Relaxed structures from a DFT study of these cases, among others:
- the reaction CoCl* + F* + HCl(g) → CoCl2* + HF(g) at a top Co atom (originally bonded to 5 F) on CoF2(110)
- the reaction CoCl2* → Co vacancy + CoCl2(g) at a top Co atom (originally bonded to 5 F) on CoF2(110)
- the reaction Co* + 2 F* → Co vacancy + CoF2(g) at a top Co atom (originally bonded to 5 F) on CoF2(110)
- the reaction Co* + 2 F* + 2 HCl(g) → Co vacancy + CoCl2(g) + 2 HF(g) at a top Co atom (originally bonded to 5 F) on CoF2(110)
- the vacancy left by removing a top Co atom (originally bonded to 5 F) and 2 F on CoF2(110)
- the etch reaction CoF2(s) + 2 HCl(g) → CoCl2(g) + 2 HF(g) of bulk CoF2 (P42/mnm)
- the reaction CoCl* + F* + SiCl4(g) → CoCl2* + SiFCl3(g) at a top Co atom (originally bonded to 5 F) on CoF2(110)
- the reaction Co* + 2 F* + 2 SiCl4(g) → Co vacancy + CoCl2(g) + 2 SiFCl3(g) at a top Co atom (originally bonded to 5 F) on CoF2(110)

They can include metastable forms and reference structures, such as a clean host or a free molecule. Learned potentials proposed many of the starting structures, and made any amorphous part.

A slab (Cl2Co36F70), relaxed in r2SCAN+rVV10 with the first 30 atoms held:
108
Lattice="11.5765 0 0 -4.1447 10.8092 0 0 0 27.5" pbc="T T F"
F 0.19 0.276 6.003
F 9.145 2.075 6.001
F 6.523 3.876 6
F 3.904 5.678 6.001
F 1.286 7.481 6.003
F -1.335 9.284 6.003
F 6.504 1.039 6.898
F 3.883 2.842 6.898
F 1.262 4.644 6.903
F -1.357 6.446 6.908
F 7.601 8.246 6.908
F 4.981 10.047 6.903
Co 10.297 0.946 7.121
Co 7.676 2.747 7.12
Co 5.057 4.548 7.12
Co 2.437 6.349 7.122
Co -0.183 8.152 7.122
Co -2.804 9.954 7.122
Co 4.515 0.954 7.244
Co 1.894 2.757 7.248
Co 2.992 9.961 7.248
F 2.507 0.842 7.344
F -0.114 2.643 7.347
F 8.842 4.444 7.35
Co -0.726 4.559 7.258
F 6.224 6.244 7.349
Co 8.232 6.361 7.263
F 3.605 8.045 7.347
Co 5.613 8.161 7.257
F 0.984 9.848 7.343
F 8.839 1.636 8.492
F 6.223 3.436 8.495
F 3.602 5.232 8.488
F 0.979 7.04 8.483
F -1.632 8.853 8.496
F 7.32 10.643 8.485
F 4.548 0.998 9.21
F 1.932 2.808 9.206
F -0.714 4.619 9.234
F 8.271 6.394 9.249
F 5.669 8.206 9.216
F 3.014 10.02 9.207
F 2.023 0.125 10.347
F -0.61 1.929 10.31
F 5.747 5.526 10.34
F 3.111 7.332 10.292
F 8.354 3.743 10.366
Co 4.232 8.974 10.447
F 0.488 9.144 10.356
Co 3.149 1.766 10.466
Co 8.929 1.776 10.485
Co 0.523 3.563 10.467
Co 6.317 3.569 10.492
Co 3.704 5.372 10.475
Co 1.079 7.171 10.466
Co 6.869 7.165 10.523
Co -1.549 8.976 10.491
Co 1.616 10.778 10.481
Co 7.402 10.78 10.469
F 6.886 1.601 10.62
F 4.271 3.403 10.631
F 1.656 5.203 10.63
Co 9.48 5.378 10.567
F -0.96 7.021 10.597
F 7.991 8.819 10.616
F 5.36 10.613 10.625
F 4.344 0.716 11.746
F 1.744 2.508 11.716
F 5.372 7.892 11.697
F 2.83 9.73 11.73
F -0.881 4.233 11.76
F 8.059 6.141 11.835
F 0.086 0.214 12.457
F 8.984 1.916 12.49
F 6.405 3.67 12.5
F 3.859 5.546 12.472
F 1.26 7.368 12.455
F -1.468 9.111 12.54
F -1.315 6.304 13.225
F 7.369 8.27 13.305
F 1.271 4.465 13.494
F 6.37 0.856 13.553
F 3.769 2.679 13.605
F 4.855 9.897 13.56
Co 4.374 0.762 13.709
Co 1.776 2.52 13.677
Co -0.716 4.445 13.72
Co 5.422 7.968 13.655
Co 2.845 9.761 13.693
Co 10.16 0.815 13.826
Co 2.371 6.172 13.805
Co 8.246 6.488 13.822
Co -0.265 7.925 13.784
Co -3 9.817 13.795
Co 7.518 2.537 13.872
Co 4.992 4.417 13.86
F 2.398 0.632 14.102
F -0.18 2.503 14.084
F 6.181 6.182 14.094
F 3.464 7.903 14.131
F 0.842 9.66 14.101
Cl 8.811 4.415 14.792
F 0.797 6.704 14.876
F 7.167 10.5 14.943
F 8.656 1.36 14.96
F 6.019 3.177 14.975
F 3.518 5.079 14.96
Cl -2.143 8.135 15.29

A slab (Cl2Co36F70), relaxed in r2SCAN+rVV10 with the first 30 atoms held:
108
Lattice="11.5765 0 0 -4.1447 10.8092 0 0 0 27.5" pbc="T T F"
F 0.19 0.276 6.003
F 9.145 2.075 6.001
F 6.523 3.876 6
F 3.904 5.678 6.001
F 1.286 7.481 6.003
F -1.335 9.284 6.003
F 6.504 1.039 6.898
F 3.883 2.842 6.898
F 1.262 4.644 6.903
F -1.357 6.446 6.908
F 7.601 8.246 6.908
F 4.981 10.047 6.903
Co 10.297 0.946 7.121
Co 7.676 2.747 7.12
Co 5.057 4.548 7.12
Co 2.437 6.349 7.122
Co -0.183 8.152 7.122
Co -2.804 9.954 7.122
Co 4.515 0.954 7.244
Co 1.894 2.757 7.248
Co 2.992 9.961 7.248
F 2.507 0.842 7.344
F -0.114 2.643 7.347
F 8.842 4.444 7.35
Co -0.726 4.559 7.258
F 6.224 6.244 7.349
Co 8.232 6.361 7.263
F 3.605 8.045 7.347
Co 5.613 8.161 7.257
F 0.984 9.848 7.343
F 8.865 1.681 8.493
F 6.253 3.482 8.508
F 3.637 5.277 8.494
F 1.015 7.092 8.5
F -1.602 8.892 8.504
F 7.355 10.694 8.496
F 4.506 0.935 9.212
F 1.885 2.732 9.207
F -0.773 4.536 9.232
F 5.608 8.114 9.216
F 2.963 9.951 9.208
F 8.213 6.31 9.25
F 5.38 10.63 10.439
F 2.034 0.15 10.502
F 6.892 1.627 10.516
Co 3.165 1.787 10.476
Co 8.939 1.768 10.484
F -0.582 1.948 10.512
F 4.289 3.418 10.506
Co 0.547 3.594 10.472
Co 6.317 3.58 10.512
F 8.365 3.743 10.499
F 1.659 5.231 10.451
Co 3.69 5.379 10.486
F 5.741 5.552 10.511
F -0.967 7.024 10.51
Co 1.068 7.18 10.499
Co 6.886 7.19 10.534
F 3.125 7.36 10.501
F 8.012 8.817 10.483
Co -1.54 8.978 10.508
Co 4.251 9.005 10.454
F 0.509 9.161 10.495
Co 1.632 10.802 10.491
Co 7.416 10.77 10.492
Co 9.49 5.392 10.572
F 1.897 2.729 11.741
F 5.603 8.237 11.721
F 4.493 0.934 11.77
F -0.637 4.578 11.775
F 2.974 9.941 11.755
F 8.211 6.36 11.851
F 8.854 1.556 12.474
F 3.521 5.228 12.476
F 0.987 7.123 12.508
F -1.571 8.909 12.519
F 7.344 10.607 12.492
F 6.233 3.48 12.559
F 8.877 4.275 13.256
F 6 6.281 13.339
F -0.061 2.534 13.57
F 3.587 8.049 13.634
F 0.995 9.874 13.636
F 2.502 0.841 13.692
Co 4.509 0.961 13.731
Co 1.939 2.758 13.7
Co -0.748 4.4 13.735
Co 5.59 8.209 13.677
Co 2.992 9.976 13.716
Co 10.322 0.896 13.843
Co 7.743 2.729 13.815
Co 4.995 4.61 13.826
Co 7.976 6.091 13.841
Co 2.392 6.354 13.861
Co -0.164 8.203 13.911
Co -2.823 9.886 13.897
F 6.516 1.083 14.083
F 3.931 2.861 14.082
F 1.261 4.599 14.066
F 7.533 8.142 14.082
F 4.953 10.069 14.114
Cl -1.459 6.319 14.796
F 9.222 2.127 14.931
F 0.145 0.172 15.008
F 3.831 5.64 14.986
F 1.319 7.524 15.009
F -1.325 9.332 15.025
Cl 6.871 4.406 15.325

A slab (Cl2Co36F70), relaxed in r2SCAN+rVV10 with the first 30 atoms held:
108
Lattice="11.5765 0 0 -4.1447 10.8092 0 0 0 27.5" pbc="T T F"
F 0.19 0.276 6.003
F 9.145 2.075 6.001
F 6.523 3.876 6
F 3.904 5.678 6.001
F 1.286 7.481 6.003
F -1.335 9.284 6.003
F 6.504 1.039 6.898
F 3.883 2.842 6.898
F 1.262 4.644 6.903
F -1.357 6.446 6.908
F 7.601 8.246 6.908
F 4.981 10.047 6.903
Co 10.297 0.946 7.121
Co 7.676 2.747 7.12
Co 5.057 4.548 7.12
Co 2.437 6.349 7.122
Co -0.183 8.152 7.122
Co -2.804 9.954 7.122
Co 4.515 0.954 7.244
Co 1.894 2.757 7.248
Co 2.992 9.961 7.248
F 2.507 0.842 7.344
F -0.114 2.643 7.347
F 8.842 4.444 7.35
Co -0.726 4.559 7.258
F 6.224 6.244 7.349
Co 8.232 6.361 7.263
F 3.605 8.045 7.347
Co 5.613 8.161 7.257
F 0.984 9.848 7.343
F 8.837 1.639 8.494
F 6.225 3.441 8.502
F 3.607 5.235 8.495
F 0.979 7.033 8.479
F -1.639 8.84 8.478
F 7.312 10.637 8.478
F 4.551 1.009 9.205
F 1.936 2.815 9.205
F -0.718 4.624 9.231
F 5.672 8.188 9.23
F 3.03 10.024 9.201
F 8.255 6.393 9.261
F 2.019 0.127 10.313
F -0.613 1.924 10.292
F 3.114 7.323 10.293
F 0.493 9.138 10.311
F 8.343 3.74 10.372
F 5.746 5.528 10.373
Co 4.234 8.965 10.449
Co 3.147 1.763 10.464
Co 8.926 1.775 10.486
Co 0.52 3.559 10.457
Co 6.312 3.57 10.506
Co 3.703 5.367 10.49
Co 1.081 7.168 10.459
Co -1.544 8.977 10.456
Co 1.615 10.777 10.46
Co 7.401 10.78 10.458
F 6.885 1.6 10.63
F 4.269 3.399 10.634
F 1.651 5.201 10.628
Co 9.472 5.376 10.568
F -0.96 7.02 10.592
Co 6.87 7.166 10.571
F 7.996 8.821 10.59
F 5.36 10.609 10.627
F 4.341 0.696 11.731
F 1.728 2.488 11.71
F -0.899 4.203 11.737
F 5.343 7.884 11.74
F 2.803 9.709 11.698
F 8.065 6.114 11.868
F 0.093 0.224 12.449
F 1.278 7.388 12.449
F 8.999 1.938 12.494
F 6.371 3.662 12.529
F 3.834 5.493 12.502
F -1.414 9.166 12.476
F -1.271 6.273 13.196
F 7.415 8.264 13.192
F 1.24 4.455 13.441
F 6.362 0.823 13.528
F 3.753 2.628 13.537
F 4.79 9.973 13.47
Co 4.361 0.73 13.696
Co 1.773 2.511 13.672
Co -0.72 4.39 13.692
Co -0.287 7.926 13.73
Co 5.459 8.126 13.692
Co 2.785 9.726 13.657
Co -2.973 9.778 13.729
Co 10.163 0.801 13.822
Co 2.35 6.16 13.816
Co 8.363 6.549 13.847
Co 7.509 2.515 13.871
Co 4.912 4.322 13.9
F 2.384 0.604 14.127
F -0.163 2.457 14.112
F 3.453 7.915 14.109
F 0.798 9.647 14.131
F -2.128 8.127 14.687
Cl 8.859 4.394 14.795
Cl 6.16 6.256 14.792
F 3.357 4.9 14.946
F 0.773 6.732 14.868
F 7.102 10.324 14.867
F 8.672 1.362 14.961
F 5.956 3.051 14.971
